Within HSE06 hybrid DFT, Al2Ga3InAs2Sb4 (P1) (+2% uniaxial strain along [010], other dimensions held) is found to have a computed band gap of 0.84 eV.

GaPd6Zr (Amm2) (+0.5% biaxial strain in the (001) plane) was studied in HISS, where its computed band gap equals 0.00 eV.

Within HSE06+D3(BJ), C8H14O4 (P1) (+0.5% biaxial strain in the (010) plane) is found to have a computed band gap of 6.79 eV.

In the lab, PbO2 (P42/mnm) shows an optical gap of 1.7 eV (β). Within r2SCAN meta-GGA, β-PbO2 (P4_2/mnm) is found to have a computed band gap of 0.00 eV.

Ni2GeSi (P4/nmm) was studied in HSE06 hybrid DFT, where its computed band gap equals 0.00 eV.

Experiment gives unstrained MgTiO3 (geikielite, R-3) a band gap of 3.7 eV. LiNbO3-type MgTiO3 (R3c) (-1% biaxial strain in the (0001) plane) was studied in HSE06 hybrid DFT, where its computed band gap equals 5.18 eV.

Al4In2P3Sb3 (P3m1) (-2% biaxial strain in the (0001) plane) was studied in SCAN0, where its computed band gap equals 1.00 eV.

Within HSE06 hybrid DFT, V4O9 (Pnma) (+1% uniaxial strain along [010]) (remark: doubtful) is found to have a computed band gap of 0.75 eV.